First-principles data

N3 Nb1 Ti1 Zr1(010) surface (Imm2, no. 44), 4.4 Å film by DFT-PBE -> γ_surf 1.25 J m⁻²
B1 O4 Sb1(110) surface (I41/amd, no. 141), 6.7 Å film by DFT (r2SCAN) -> VBM depth below vacuum 8.45 eV